At the HSE06 level, a near-interface F-decorated C_Si defect in the polar-face SiO2/4H-SiC stack (0.8 Å into the 4H-SiC from interface 1, the Si face, (0001), of 4H-SiC against SiO2) (remark: one site in one model; this method missed its lab check) shows an isotropic C-13 HFC of the atom with the most spin, q = 0 of 85.0 MHz.